DFT results

Ga6PSb5 (Pm)
functional: r²SCAN+D3(BJ)-ATM
mean density of states in a window of roughly ±0.4 eV centred on EF: 0.032 states/eV per atom

Y3RhGa3Si2 (P-62m), (10-10) surface, 17.7 Å film
functional: r²SCAN
mean density of states in a window of roughly ±0.2 eV centred on EF: 0.330 states/eV per atom

IrRh6Co7 (P3m1)
functional: OFR2
remark: doubtful: it includes the strain energy of another functional's geometry
ΔEf: 0.1 eV atom⁻¹

AlTiSiN (P6_3mc), (10-10) surface plane, 7.4 Å film
functional: GGA-PBEsol
remark: doubtful: a label or description may not fit the structure that was computed
work function φ: 3.9 eV

V2Mo2Ge3Si5 (Amm2), W substituting for vanadium (next to 3 Ge and 7 Si), 1 in 6
functional: r²SCAN+rVV10
energy of substitution: 0.3 eV

Ba2SrMg (P4/mmm)
functional: GGA-PBEsol
remark: without LO-TO splitting
ω_max(Γ): 162 cm⁻¹

Cu2InFeSe4 (I-42m), (100) surface plane, 8.5 Å film
functional: PBEsol+DMFT
largest screened d-shell local moment in the paramagnetic phase: 3.060 μB
max. instantaneous d moment: 3.194 μB

Zr3W3N4 (C2), (100) surface plane, 15.7 Å film
functional: r²SCAN
work function φ: 3.3 eV

Al5P2AsSb2 (Imm2), (100) surface plane, 8.2 Å film
functional: HSE
mean nearest-neighbour distance: 2.422 Å
slab thickness d between the centres of the outermost atoms: 7.140 Å
shortest interatomic distance: 2.320 Å

LiTiSi2O6 pyroxene
functional: r²SCAN
ΔEf: -3.0 eV atom⁻¹

NaCaLuH6 (P-6), neutral H vacancy (10-fold site), 27-atom cell
functional: r²SCAN
net μ_spin per cell: 1 μB
largest on-site spin moment: 0.059 μB

MgFeF4 (C2/c)
functional: r²SCAN+rVV10
magnetization M: 0.7 μ_B/atom